Sr6PdAu2 (Pnnm) / r²SCAN / mean Bader basin volume (Sr) 32.4 Å³ / mean Bader basin volume (Pd) 54.8 Å³ / mean Bader basin volume (Au) 60.1 Å³
Y2Fe3Ir (P6_3/mmc) / r²SCAN / width of hyperbolic range 0.00 eV / mean interband ε2 from 800 to 2500 nm 46
ferrielectric copper indium phosphorus sulfide / r2SCAN+rVV10 shifted to the HSE06 gap / refractive index at long wavelengths 2.54 / electronic permittivity 6.43 / refractive index at 589 nm 2.70 / birefringence at long wavelengths 0.353 / birefringence at 589 nm 0.433 / onset of direct absorption at 1 per μm 2.79 eV
8H-SiC (P63mc) / HSE06 / calculated least direct gap 3.85 eV / calculated band gap with spin-orbit coupling 2.65 eV [observed: band gap = 2.86 eV (8H, indirect, exciton gap); SiC (3C, F-43m): smallest direct gap = 6.0 eV (298 K)]